Computed values

| crystal | symmetry | functional | result |
|---|---|---|---|
| triclinic KNiH<sub>9</sub>C<sub>2</sub>O<sub>10</sub> | P-1 | r2SCAN+U | elastic stiffness C11 57.7 GPa; elastic stiffness C12 33.2 GPa; elastic stiffness C13 28.3 GPa; elastic stiffness C22 92.3 GPa; elastic stiffness C23 40.4 GPa; elastic stiffness C33 56.2 GPa |
| tetragonal Al8 Au4 Ba1 Si1 | P4mm | r2SCAN | elastic stiffness C11 175 GPa; elastic stiffness C12 47.7 GPa; elastic stiffness C13 70.4 GPa; elastic stiffness C33 140 GPa; elastic stiffness C44 56.8 GPa; elastic stiffness C66 38.2 GPa |
| NH4Zn(HPO4)(H2PO4) | P21/c | r2SCAN+rVV10 | elastic stiffness C44 21.1 GPa; elastic stiffness C55 11.5 GPa; elastic stiffness C66 22.5 GPa; elastic stiffness C15 -0.8 GPa; elastic stiffness C25 10.6 GPa; elastic stiffness C35 6.5 GPa |
| γ-GeTe | Pnma | r2SCAN+rVV10 | elastic stiffness C44 54.4 GPa; elastic stiffness C55 20.9 GPa; elastic stiffness C66 22.5 GPa |